Simulation summary

formula; space group; theory; result
Mg2ZnNiO4; P2/m; r²SCAN+U; "nearest neighbours (Mg–O) 2.09 Å; nearest neighbours (Ni–O) 2.12 Å; nearest neighbours (Zn–O) 2.13 Å"
BaCeUS6; P-31c; r²SCAN+rVV10; "nearest neighbours (U–S) 2.54 Å; nearest neighbours (Ce–S) 2.71 Å; nearest neighbours (Ba–S) 3.16 Å"